Simulation summary

## ZrGeO4 (zirconium germanate) in I-4m2
PBEsol+D3(BJ)-ATM results
VRH shear modulus G: 54.61 GPa
modulus of elasticity (Hill average): 149.2 GPa
elastic stiffness coefficient c11: 317.6 GPa
elastic stiffness coefficient c12: 103.7 GPa
elastic stiffness coefficient c13: 140.6 GPa

## MgMnOS in Cm
CHGNet 0.3.0 (machine-learned potential) results
VRH shear modulus G: 33.01 GPa
modulus of elasticity (Hill average): 88.02 GPa
VRH Poisson's ratio: 0.333
longitudinal wave velocity of the polycrystalline aggregate: 5.978 km s⁻¹
v_t (polycrystal): 2.991 km s⁻¹
Debye temperature Θ_D from the average sound velocity: 411.4 K

## Zn2TeSe in R-3m
PET-OMat-S (machine-learned potential) results
VRH shear modulus G: 29.32 GPa
modulus of elasticity (Hill average): 76.74 GPa
VRH Poisson's ratio: 0.309
longitudinal wave velocity of the polycrystalline aggregate: 4.055 km s⁻¹
v_t (polycrystal): 2.132 km s⁻¹
Debye temperature Θ_D from the average sound velocity: 254.4 K

## Fe2PtNi in R3m
EAM (force field) results
VRH shear modulus G: 43.85 GPa
modulus of elasticity (Hill average): 120.0 GPa
elastic stiffness coefficient c11: 246.2 GPa
elastic stiffness coefficient c12: 126.0 GPa
elastic stiffness coefficient c13: 91.43 GPa
elastic stiffness coefficient c33: 254.4 GPa

## Ru2Ir2Cu3Al7 in P4mm
PET-OMAD-S (machine-learned potential) results
VRH shear modulus G: 82.08 GPa
modulus of elasticity (Hill average): 211.8 GPa
elastic stiffness coefficient c11: 251.9 GPa
elastic stiffness coefficient c12: 132.0 GPa
elastic stiffness coefficient c13: 127.5 GPa
elastic stiffness coefficient c33: 236.4 GPa

## CSi5 in P3m1
PET-MAD-S 1.6 (machine-learned potential) results
VRH shear modulus G: 62.78 GPa
modulus of elasticity (Hill average): 157.2 GPa
elastic stiffness coefficient c11: 173.1 GPa
elastic stiffness coefficient c12: 54.31 GPa
elastic stiffness coefficient c13: 62.95 GPa
elastic stiffness coefficient c33: 261.5 GPa

## In4TeSeS2 in P3m1
SevenNet-l3i5+D3(BJ) (machine-learned potential) results
VRH shear modulus G: 10.92 GPa
modulus of elasticity (Hill average): 29.27 GPa
elastic stiffness coefficient c11: 58.63 GPa
elastic stiffness coefficient c12: 30.47 GPa
elastic stiffness coefficient c13: 18.12 GPa
elastic stiffness coefficient c33: 36.43 GPa

## GaAl5PAs5 in Cm
GFN1-xTB (tight binding) results
VRH shear modulus G: 29.95 GPa
modulus of elasticity (Hill average): 78.00 GPa
VRH Poisson's ratio: 0.302
Vickers hardness (empirical model): 4.523 GPa
longitudinal wave velocity of the polycrystalline aggregate: 5.237 km s⁻¹
v_t (polycrystal): 2.789 km s⁻¹

## rock-salt zinc(II) oxide in Fm-3m
PBEsol results
VRH shear modulus G: 69.21 GPa
modulus of elasticity (Hill average): 184.9 GPa
VRH Poisson's ratio: 0.336
longitudinal wave velocity of the polycrystalline aggregate: 6.361 km s⁻¹
v_t (polycrystal): 3.162 km s⁻¹
Debye temperature Θ_D from the average sound velocity: 494.3 K
experiment: ZnO (P63mc): shear modulus = 44.3 GPa, Poisson's ratio = 0.36 (polycrystal, 298 K), transverse speed of sound = 2.72 km/s; ZnO (hexagonal, P63mc): Young's modulus = 122 GPa (polycrystal, 293 K); ZnO (hexagonal, point group 6mm, P63mc): longitudinal speed of sound = 6400 m/s (single crystal, extensional mode); ZnO (wurtzite, P63mc): Debye temperature = 416 K (calorimetric, low-temperature limit)

## BaPbSn2O6 in P4/mmm
PBE results
VRH shear modulus G: 82.70 GPa
modulus of elasticity (Hill average): 207.2 GPa
elastic stiffness coefficient c11: 251.6 GPa
elastic stiffness coefficient c12: 84.92 GPa
elastic stiffness coefficient c13: 81.96 GPa

## Zn3SiTe in Pmmm
PET-MAD-S 1.6 (machine-learned potential) results
remark: doubtful: it relaxed to a cell whose proportions differ from the given one's by over 8%
VRH shear modulus G: 17.87 GPa
modulus of elasticity (Hill average): 47.56 GPa

## LaY2LuO6 in Pm
MACE-MPA-0+D3(BJ) (machine-learned potential) results
VRH shear modulus G: 46.78 GPa
modulus of elasticity (Hill average): 125.9 GPa